[PBEsol] 4H-SiC, Mnᵢ center, 4H structure, net charge +1: separation between the manganese atom and each of its 3 nearest silicon atoms = 2.11 angstrom, Mn–Si bond-stretching force constant (3 nearest Si neighbours) = 13.4 eV/Å², separation between the manganese atom and each of its 3 nearest carbon atoms = 2.14 angstrom, Mn–C bond-stretching force constant (3 nearest C neighbours) = 7.4 eV/Å², interatomic distance r between Mn and its 4th–6th closest C atoms = 2.21 angstrom, Mn–C stretching force constant for the 4th to 6th nearest C atoms = 4.1 eV/Å²